According to r²SCAN, epsilon1-Cu3Ge (Pmmn) (+0.75% biaxial strain in the (001) plane) (remark: without LO-TO splitting) has a highest optical phonon frequency at Γ of 234 1/cm.